Zn₄Li₁₀O₉ (P4₂/nmc)
functional: r²SCAN
avg. on-site spring constant k of Li: 95 N/m
avg. on-site spring constant k of Zn: 172 N/m
avg. on-site spring constant k of O: 176 N/m

pseudo-hollandite Cr₅RbSe₈
functional: r²SCAN
avg. on-site spring constant k of Rb: 20 N/m
avg. on-site spring constant k of Cr: 157 N/m
avg. on-site spring constant k of Se: 121 N/m

AgCuF6 (P312)
functional: r²SCAN
avg. on-site spring constant k of Ag: 347 N/m
avg. on-site spring constant k of Cu: 371 N/m
avg. on-site spring constant k of F: 120 N/m

Ir₂PrB₂ (Fddd)
functional: r²SCAN
avg. on-site spring constant k of Pr: 99 N/m
avg. on-site spring constant k of Ir: 291 N/m
avg. on-site spring constant k of B: 184 N/m

YH₂Br (P3̄m1)
functional: r2SCAN+rVV10
avg. on-site spring constant k of Y: 182 N/m
avg. on-site spring constant k of H: 63 N/m
avg. on-site spring constant k of Br: 81 N/m

AuRbO₂ (Cmcm)
functional: r²SCAN
avg. on-site spring constant k of Rb: 39 N/m
avg. on-site spring constant k of Au: 478 N/m
avg. on-site spring constant k of O: 207 N/m

CaI2·2H2O (C2/m)
functional: r2SCAN+rVV10
avg. on-site spring constant k of Ca: 100 N/m
avg. on-site spring constant k of O: 564 N/m
avg. on-site spring constant k of H: 269 N/m
avg. on-site spring constant k of I: 41 N/m

GaAuMg (P6̄2m)
functional: r²SCAN
avg. on-site spring constant k of Mg: 62 N/m
avg. on-site spring constant k of Au: 86 N/m
avg. on-site spring constant k of Ga: 82 N/m

AlN (F-43m)
functional: r²SCAN
avg. on-site spring constant k of Al: 353 N/m
avg. on-site spring constant k of N: 347 N/m

C₂H₈B₂F₆LiNO (Cmcm)
functional: r2SCAN+rVV10
avg. on-site spring constant k of Li: 60 N/m
avg. on-site spring constant k of B: 587 N/m
avg. on-site spring constant k of C: 855 N/m
avg. on-site spring constant k of O: 600 N/m
avg. on-site spring constant k of N: 694 N/m
avg. on-site spring constant k of H: 248 N/m

VO₅P (P4/n)
functional: r2SCAN+rVV10
avg. on-site spring constant k of V: 632 N/m
avg. on-site spring constant k of P: 928 N/m
avg. on-site spring constant k of O: 346 N/m

Sn₂Co₂₁B₆ (Fm3̄m)
functional: r²SCAN
avg. on-site spring constant k of Co: 174 N/m
avg. on-site spring constant k of Sn: 196 N/m
avg. on-site spring constant k of B: 155 N/m

Ga₂Ru (Fddd)
functional: r²SCAN
avg. on-site spring constant k of Ru: 211 N/m
avg. on-site spring constant k of Ga: 148 N/m

C16H12FeN6S4 (P21/c)
functional: r2SCAN+rVV10
avg. on-site spring constant k of Fe: 134 N/m
avg. on-site spring constant k of C: 788 N/m
avg. on-site spring constant k of N: 689 N/m
avg. on-site spring constant k of H: 234 N/m
avg. on-site spring constant k of S: 222 N/m

SnAg₆Te₄ (Fmm2)
functional: r2SCAN+rVV10
avg. on-site spring constant k of Ag: 41 N/m
avg. on-site spring constant k of Sn: 50 N/m
avg. on-site spring constant k of Te: 74 N/m

TaSmNaKO₅ (P4/nmm)
functional: r²SCAN
avg. on-site spring constant k of K: 32 N/m
avg. on-site spring constant k of Na: 81 N/m
avg. on-site spring constant k of Sm: 190 N/m
avg. on-site spring constant k of Ta: 699 N/m
avg. on-site spring constant k of O: 207 N/m